Computed values

1. AlCl on Al/Ru-terminated RuAl(110): detailed balance with unit sticking on r²SCAN+rVV10//rev-vdW-DF2 (remark: the same calculation in rev-vdW-DF2 missed its lab check on binding energies; the slab's lower magnetic state isn't used) log10 of the desorption rate constant in s⁻¹ (200 °C) -21.1, log10 of the desorption rate constant in s⁻¹ (300 °C) -14.7, log10 of the desorption rate constant in s⁻¹ (400 °C) -10.2
2. AlHCl2 adsorbate on Ni2Al3(10-11), Al-terminated: detailed balance with unit sticking on r²SCAN+rVV10//rev-vdW-DF2 (remark: the same calculation in rev-vdW-DF2 missed its lab check on binding energies) log10 of the desorption rate constant in s⁻¹ (200 °C) -9.0, log10 of the desorption rate constant in s⁻¹ (300 °C) -4.6, log10 of the desorption rate constant in s⁻¹ (400 °C) -1.4
3. Hdmap adsorbed on Al/Cu-terminated θ-CuAl2(101), Hdmap: 1-dimethylamino-2-propanol: detailed balance with unit sticking on optB88-vdW//rev-vdW-DF2 (remark: the same calculation in rev-vdW-DF2 missed its lab check on binding energies) log10 of the desorption rate constant in s⁻¹ (200 °C) 2.9, log10 of the desorption rate constant in s⁻¹ (300 °C) 5.5, log10 of the desorption rate constant in s⁻¹ (400 °C) 7.4